Calculated properties

With DFT (LDA), we obtain for TiZr3Ge4Si4 [No. 21] (remark: doubtful: it includes the strain energy of another functional's geometry) a mixing enthalpy with respect to F222 TiGeSi and F222 ZrGeSi of 15.30 meV/atom.